Simulation summary

compound; symmetry; theory; density of states within about 0.4 eV of the Fermi level [states/eV per atom]
BaAu₃Ga₂; #191; HSE06; 0.390